r²SCAN gives ScHfN₂ [#141] a cell volume per atom of 11.4 Å³ per atom. r2SCAN+rVV10 gives Fe₅Ir₃ [#65] a cell volume per atom of 13.1 Å³ per atom. HSE06 gives TlCuTiSe3 [P21/m] a cell volume per atom of 23.3 Å³ per atom. r²SCAN predicts that Gd₂Ru₃Al [#194] has a cell volume per atom of 18.2 Å³ per atom. r²SCAN gives DyNi₆Si₄ [#187] a cell volume per atom of 12.4 Å³ per atom. r²SCAN gives Ho₃Cu₂Ga₄ [#156] a cell volume per atom of 19.3 Å³ per atom. r²SCAN gives IrO₃ [#167] a cell volume per atom of 10.6 Å³ per atom. r2SCAN+rVV10 gives Ge2AsTe4 [C2/m] a cell volume per atom of 28.0 Å³ per atom.